DFT results

compound & symmetry & case & method & remark & result \\
\hline
MoSiZr & Pnma & -1% equibiaxial strain in (100) & PBEsol & - & density of states N(E) averaged over approximately E$_F$ ± 0.4 eV 0.467 states/eV per atom; strain energy per atom 3.563 meV per atom; average in-plane normal stress (+ tensile, − compressive) -3.394 GPa \\
NpPt2Ge2 & I4/mmm & - & MACE-MPA-0 (machine-learned potential) & not the ground state & wavenumber of the lowest-lying optical phonon at the Brillouin zone centre (negative if imaginary) 48.43 cm⁻¹ \\
IrMn$_4$Ni$_2$Pd & Cmmm & P = 10 GPa & r2SCAN & - & density of states N(E) averaged over approximately E$_F$ ± 0.2 eV 0.794 states/eV per atom; spin polarization around the Fermi energy 18.75 %; maximum spin magnetic moment on a single atom 3.295 μ_B \\
IrCo2AgAl4 & R-3m & on the lattice of IrCo2NiAl4 & r2SCAN & - & density of states N(E) averaged over approximately E$_F$ ± 0.2 eV 0.621 states/eV per atom \\
ordered CsZnSb$_{0.5}$P$_{0.5}$ & P$\bar{6}$m2 & - & SevenNet-0 (machine-learned potential) & - & G$_{VRH}$ 9.65 GPa; E$_{Hill}$ 25.20 GPa; second-order elastic constant C$_{11}$ 51.59 GPa; second-order elastic constant C$_{12}$ 30.15 GPa; second-order elastic constant C$_{13}$ 7.66 GPa; second-order elastic constant C$_{33}$ 24.87 GPa \\
BaCaRuGaO6 & F-43m & - & HSE06 & not the ground state & computed band gap E$_g$ 2.07 eV \\
AlF$_6$K$_2$ & P$\bar{3}$m1 & - & PBEsol & - & V/N 13.8 Å³/atom \\
Mo$_3$Ni$_2$Pt & Cmmm & keeping the Fe$_3$PtNi$_2$ lattice & PBEsol & - & ⟨d$_{NN}$⟩ 2.502 Å; average distance from the Mo site to its 12 nearest neighbors 2.548 Å \\
rock-salt HgS & Fm$\bar{3}$m & - & PBEsol & - & density of states N(E) averaged over approximately E$_F$ ± 0.2 eV 0.448 states/eV per atom; average Fermi velocity 5.754 10⁵ m/s; second-order elastic constant C$_{11}$ 110.0 GPa; second-order elastic constant C$_{12}$ 68.01 GPa; second-order elastic constant C$_{44}$ 24.15 GPa \\
BiI$_6$InRb$_2$ & R3 & - & HSE12s & - & computed direct gap E$_g$,dir 1.565 eV \\
InNi$_9$Sn$_2$ & P$\bar{6}$m2 & - & PBEsol & - & formation energy from the elements 0.32 eV atom⁻¹ \\
D019 WIr3 & P63/mmc & +4.5% shear strain between [11-20] and [1-100] & PET-OMat-S (machine-learned potential) & - & strain energy per atom 18.45 meV per atom; τ 9.832 GPa \\
CaIn2CdCl6 & R3 & - & HSE06 & - & theoretical density 3.346 g/cm^3; ⟨d$_{NN}$⟩ 2.769 Å; lattice parameter a 7.464 Å; c 18.36 Å; average distance from the Cd site to its 6 nearest neighbors 2.651 Å \\
Ta4IrMg3 & Pmmm & on the lattice of Ta4IrZn3 & PBEsol & - & density of states N(E) averaged over approximately E$_F$ ± 0.2 eV 0.534 states/eV per atom \\
CrPd$_3$ & I4/mmm & - & TM & - & density of states N(E) averaged over approximately E$_F$ ± 0.2 eV 1.221 states/eV per atom; spin polarization around the Fermi energy 55.50 %; maximum spin magnetic moment on a single atom 3.042 μ_B \\
CoMnO2F2 & Cmmm & - & r2SCAN+rVV10 & not the ground state & theoretical density 4.845 g/cm^3; ⟨d$_{NN}$⟩ 1.916 Å; lattice parameter a 6.050 Å; unit cell dimension b 6.982 Å; c 2.983 Å; average distance from the Co site to its 6 nearest neighbors 1.974 Å \\